First-principles data

At the vdW-DF3-opt2 level, a (1 1 0)-oriented CaAuZn₃ surface (No. 63) (10.2 Å thick film) shows a work function of 3.94 eV.